Computed values

We ran HSE06 ΔSCF on r²SCAN+rVV10 geometries on a C atom (in C4F6; bonded to 2 F and C) of reacted hexafluorobutadiene (inserted into a surface Si-O bond) on dried amorphous SiO2, with strained, exposed Si and 1.4 free OH per nm² (coverage 0.69 per nm²) (remark: its lab check passed, but had no case like this; one small patch, and a learned potential made the glass; the surface is metastable, as it has a lower form; other products may be lower) and found that its EB(C 1s) (adsorbate-free surface E_vac = 0, calibrated to one experimental line) is 295.64 eV.

When a C atom (bonded to 3 H and Si; one of 3 alike) of intact adsorbed SiMe3(OH) on Si-terminated bare CoSi₂(111) surface (outermost trilayer Si-Co-Si) (coverage 0.91 per nm²) is calculated with PBEsol ΔSCF on r²SCAN+rVV10 geometries (remark: its lab check passed, but had no case like this; the hole is probably overscreened in this small cell), the C 1s BE (vs. EF, one-point calibration to experiment) is 284.63 eV.

When a C atom (in C10H24MoN3; bonded to N and 3 C; one of 2 alike) of the adsorbed product of the step N-H* + Mo(NtBu)2(NMe2)2 → N-Mo(NtBu)2(NMe2)* + HNMe2 on β-Si₃N₄ (0001) facet functionalized with NH₂ at 6.0/nm² and NH at 6.0/nm² (coverage 0.67 per nm²) is calculated with HSE06 ΔSCF on r²SCAN+rVV10 geometries (remark: its lab check passed, but had no case like this; the product may have lower forms), the EB(C 1s) (adsorbate-free surface E_vac = 0, calibrated to one experimental line) is 290.31 eV.

When a C atom (bonded to H and C, and to 3 Ru of the surface; one of 2 alike) of intact adsorbed C2H2 on Ru(0001) (clean surface) (coverage 0.99 per nm²) is calculated with r²SCAN ΔSCF on r²SCAN+rVV10 geometries, the C 1s BE (vs. EF, one-point calibration to experiment) is 283.86 eV.

We ran r²SCAN ΔSCF on r²SCAN+rVV10 geometries on a C atom (in C8H13Pt; bonded to H, 2 C and Pt) of reacted Pt(MeCp)Me3 (split into C8H13Pt (on W) and CH3 (on W)) on bare W(110) (coverage 0.88 per nm²) (remark: its lab check passed, but had no case like this; other products may be lower) and found that its C 1s BE (vs. EF, one-point calibration to experiment) is 284.37 eV.

We ran PBEsol ΔSCF on r²SCAN+rVV10 geometries on a C atom (in C5H9O2; bonded to 4 C) of reacted tBuCOOH (split into C5H9O2 (on Hf) and H (on O)) on hydroxylated monoclinic HfO2(-111), with 2.3 terminal OH and 2.3 bridging OH per nm² (coverage 0.76 per nm²) (remark: its lab check passed, but had no case like this; other products may be lower) and found that its EB(C 1s) (adsorbate-free surface E_vac = 0, calibrated to one experimental line) is 290.66 eV.

When a C atom (in C2H6N; bonded to 3 H and N; one of 2 alike) of the adsorbed product of the step Hf(NMe2)4 → Hf(NMe2)3* + NMe2* on Ir(111) (clean surface) (coverage 0.98 per nm²) is calculated with RPBE ΔSCF on r²SCAN+rVV10 geometries (remark: its lab check passed, but had no case like this; the product may have lower forms), the C 1s BE (vs. EF, one-point calibration to experiment) is 285.08 eV.

We ran PBEsol ΔSCF on r²SCAN+rVV10 geometries on a C atom (bonded to 3 H and C; one of 3 alike) of intact adsorbed (2,4-dimethylpentadienyl)(ethylcyclopentadienyl)ruthenium on bare RuAl(110) surface (coverage 1.00 per nm²) (remark: its lab check passed, but had no case like this; partly dissociated, with a bond stretched by over 18%) and found that its C 1s BE (vs. EF, one-point calibration to experiment) is 284.94 eV.

We ran PBEsol ΔSCF on r²SCAN+rVV10 geometries on a C atom (in C8H10O2Ru; bonded to 3 H and C; one of 2 alike) of reacted tricarbonyl(2,3-dimethylbutadiene)ruthenium (split into C8H10O2Ru (on Mo) and CO (on Mo)) on Mo(110) (clean surface) (coverage 0.89 per nm²) (remark: its lab check passed, but had no case like this; other products may be lower; the hole is probably overscreened in this small cell; a charge-transfer final state, so the main line may lie higher) and found that its C 1s BE (vs. EF, one-point calibration to experiment) is 285.01 eV.

We ran PBEsol ΔSCF on r²SCAN+rVV10 geometries on a C atom (in C4F5; bonded to F and 2 C, and to Si of the surface) of reacted hexafluorobutadiene (split into C4F5 (on Ni and Si) and F (on Si)) on clean (010)-oriented NiSi surface (Pnma convention, b shorter than a and c) (coverage 0.89 per nm²) (remark: its lab check passed, but had no case like this; the thin slab distorts; the surface is metastable, as it has a lower form; other products may be lower) and found that its C 1s BE (vs. EF, one-point calibration to experiment) is 285.85 eV.

When a C atom (in C2H3O2; bonded to 2 O and C) of reacted acetic acid (split into C2H3O2 (on Ga) and H (on O)) on bare β-Ga₂O₃ (010) surface (coverage 0.73 per nm²) is calculated with PBEsol ΔSCF on r²SCAN+rVV10 geometries (remark: its lab check passed, but had no case like this; the surface is metastable, as it has a lower form; other products may be lower; less sure, as electrons probably drifted into a level that the hole pulls down), the EB(C 1s) (adsorbate-free surface E_vac = 0, calibrated to one experimental line) is 294.91 eV.

We ran RPBE ΔSCF on r²SCAN+rVV10 geometries on a C atom (bonded to 3 H and O; one of 2 alike) of gaseous dimethoxydimethylsilane (SiMe2(OMe)2) (isolated molecule) and found that its C 1s photoelectron peak position on a vacuum-referenced binding-energy scale calibrated with one experimental line is 292.05 eV and its XPS chemical shift of C 1s vs. C bonded to 4 H in CH₄(g) is 1.20 eV.

We ran HSE06 ΔSCF on r²SCAN+rVV10 geometries on a C atom (in C8H11O2Si; bonded to 2 C and Si) of the adsorbed product of the step Si-H* + SiPh(OMe)3 → Si-SiPh(OMe)2* + MeOH on H/Si(100)-(2×1) (1 ML, one H per dimer atom) (coverage 0.85 per nm²) (remark: its lab check passed, but had no case like this; the product may have lower forms) and found that its EB(C 1s) (adsorbate-free surface E_vac = 0, calibrated to one experimental line) is 288.83 eV.

We ran PBEsol ΔSCF on r²SCAN+rVV10 geometries on a C atom (in C4H10Al; bonded to 3 H and C; one of 2 alike) of the adsorbed product of the step N-H* + AlEt3 → N-AlEt2* + C2H6 on AlN(10-10) with one NH₂ adsorbed at each top-layer Al site and one H at each top-layer N site (coverage 1.08 per nm²) (remark: its lab check passed, but had no case like this; the product may have lower forms) and found that its EB(C 1s) (adsorbate-free surface E_vac = 0, calibrated to one experimental line) is 288.92 eV.

When a C atom (bonded to 3 H and O; one of 3 alike) of intact adsorbed Si(nPr)(OMe)3 on bare Cu(111) (coverage 0.67 per nm²) is calculated with PBEsol ΔSCF on r²SCAN+rVV10 geometries (remark: its lab check passed, but had no case like this), the C 1s BE (vs. EF, one-point calibration to experiment) is 286.38 eV.

We ran PBEsol ΔSCF on r²SCAN+rVV10 geometries on a C atom (bonded to 3 H and C) of intact adsorbed acetic acid on bare Al(111) (coverage 0.91 per nm²) (remark: its lab check passed, but had no case like this) and found that its C 1s BE (vs. EF, one-point calibration to experiment) is 285.15 eV.